Calculated properties

* Mg3Rh4Ga (P4/mmm): r2SCAN g(E_F) 0.38 per eV per atom